orthorhombic CaNiIn₂ intermetallic [Cmcm], (001)-oriented surface, 15.0 Å film by r2SCAN+rVV10 (remark: doubtful: it includes the strain energy of another functional's geometry) => specific surface energy 1.36 J/m2
monoclinic Ag₂MgSiSSe₃(010) slab [Cm], 16.2 Å film by N12-SX (remark: doubtful: it includes the strain energy of another functional's geometry) => specific surface energy 0.34 J/m2
rhombohedral ordered W₁.₅Mo₁.₅Al(101̄0) slab [R32], 6.0 Å film by HISS (remark: doubtful: it includes the strain energy of another functional's geometry) => specific surface energy 3.45 J/m2
orthorhombic AuAg intermetallic [Imma], (001)-oriented surface, 10.1 Å film by GGA-PBEsol => specific surface energy 1.15 J/m2
RhNiP [P-62m], (10-10) surface, 20.4 Å film by r2SCAN+rVV10 => specific surface energy 2.01 J/m2
tetragonal Mg₂Sc₂Zr intermetallic [I4/mmm], (001)-oriented surface, 11.0 Å film by GGA-PBEsol => specific surface energy 0.80 J/m2
Cd2ZnSe3 [P3m1], (11-20) surface, 8.4 Å film by GGA-PBEsol => specific surface energy 0.32 J/m2
KNa4I5 [I4/mmm], (110) surface, 9.8 Å film by r²SCAN => specific surface energy 0.11 J/m2